Calculated properties

tetragonal TaNbSe8 (P422), ε_biax = -0.75% in the (001) plane; PET-OMAD-S (machine-learned potential); V/N 21.7 Å^3/atom
cubic PbZr3O4F6 (Fm-3m), ε_biax = +0.75% in the (001) plane; CHGNet 0.3.0 (machine-learned potential); total energy per atom referenced to zero strain 0.731 meV/atom; mean in-plane stress σ_∥ (positive = tensile) 1.260 GPa
MnFeCoNi5 (Pmm2), +3.6% biaxial strain in the (001) plane; PBE; magnetization M 1.32 Bohr magnetons per atom
Co3Al (P-3m1), -1% uniaxial strain along [11-20]; EAM (force field); total energy per atom referenced to zero strain 0.132 meV/atom; stress along the uniaxial loading direction (positive for tension) -0.496 GPa